Calculated properties

HSE06 predicts that SrCaIr4Ge4 [Cmmm] (+1.5% biaxial strain in the (001) plane) has a N(E) within ~0.2 eV of E$_F$ of 0.212 states/eV per atom, a strain-induced change in total energy of 6.460 meV per atom and a mean biaxial stress (tension positive) of 3.640 GPa.
r2SCAN gives In$_2$Ti$_3$Sc$_3$ [Amm2, orthorhombic] a N(E) within ~0.2 eV of E$_F$ of 0.748 states/eV per atom, a spin polarization around the Fermi energy of 30.04 % and a max. atomic spin moment m$_s$ of 1.249 Bohr magnetons.
HISS gives FeVSb [P6$_3$/mmc, hexagonal] (+3% uniaxial strain along [1-100], other dimensions held) a N(E) within ~0.2 eV of E$_F$ of 0.355 states/eV per atom.
AM05 gives Mn2B [I4/mcm] (+2% biaxial strain in the (100) plane) a N(E) within ~0.2 eV of E$_F$ of 0.870 states/eV per atom, a strain-induced change in total energy of 12.06 meV per atom and a mean biaxial stress (tension positive) of 11.32 GPa.
LDA (VWN) gives Zn$_7$P [Fm$\bar{3}$m, cubic] a N(E) within ~0.2 eV of E$_F$ of 0.302 states/eV per atom.
LDA predicts that Co$_3$Si [P6$_3$/mmc, hexagonal] has a N(E) within ~0.2 eV of E$_F$ of 1.085 states/eV per atom.
HSE06 predicts that Cu$_3$TaTi$_2$ [Pmmm, orthorhombic] (on the lattice of Ti2TaAl3) has a N(E) within ~0.2 eV of E$_F$ of 0.915 states/eV per atom.
PBEsol gives SrMgLa2 [Pmm2] a N(E) within ~0.2 eV of E$_F$ of 1.176 states/eV per atom, a mean Fermi speed of 2.744 10⁵ m/s, a modulus of rigidity (Hill average) of 10.92 GPa, an isotropic Young's modulus in the Voigt–Reuss–Hill (VRH) scheme of 28.20 GPa, an unscreened plasma energy averaged over polarisation directions of 3.134 eV and a direction-averaged ρλ of 16.61 10⁻¹⁶ Ω m².
HSE06 gives NbV$_4$ [R$\bar{3}$m, rhombohedral] (at 12 GPa) a N(E) within ~0.2 eV of E$_F$ of 1.145 states/eV per atom.
r2SCAN gives Ag$_2$MgBaSi [I$\bar{4}$m2, tetragonal] (on the lattice of BaMgAg2Al) a N(E) within ~0.2 eV of E$_F$ of 0.420 states/eV per atom, an unscreened plasma energy averaged over polarisation directions of 3.713 eV, an ab-plane unscreened plasma frequency of 3.951 eV, a Drude ħω_p (c-axis component) of 3.184 eV, a direction-averaged ρλ of 22.66 10⁻¹⁶ Ω m² and a bulk resistivity × MFP, basal plane of 19.43 10⁻¹⁶ Ω m².
SCAN predicts that Cu$_2$PtHf [P4/mmm, tetragonal] has a N(E) within ~0.2 eV of E$_F$ of 0.829 states/eV per atom.
WC predicts that hexagonal Mn3Ge [P63/mmc] has a N(E) within ~0.2 eV of E$_F$ of 1.466 states/eV per atom, a spin polarization around the Fermi energy of -8.28 % and a max. atomic spin moment m$_s$ of 2.611 Bohr magnetons. Measurements on Mn3Ge (P63/mmc) find an ordered moment of 2.4 μB (D0_19, for Mn, 77 K, composition Mn3.4Ge).
AM05 gives PtRh$_2$Cu [I4/mmm, tetragonal] (remark: doubtful: the average over energy may be far from the value at the Fermi level itself, and can even change the other way) a N(E) within ~0.2 eV of E$_F$ of 1.009 states/eV per atom.
WC predicts that Mo$_2$VNb [Imm2, orthorhombic] has a N(E) within ~0.2 eV of E$_F$ of 0.674 states/eV per atom and a mean Fermi speed of 5.442 10⁵ m/s.
HSE06 gives PdNiFe$_2$ [Cmmm, orthorhombic] (on the lattice of Fe2PtPd) a N(E) within ~0.2 eV of E$_F$ of 0.278 states/eV per atom, a spin polarization around the Fermi energy of -19.94 % and a max. atomic spin moment m$_s$ of 3.538 Bohr magnetons.
TPSS gives NiYAs [P6$_3$/mmc, hexagonal] a N(E) within ~0.2 eV of E$_F$ of 0.423 states/eV per atom.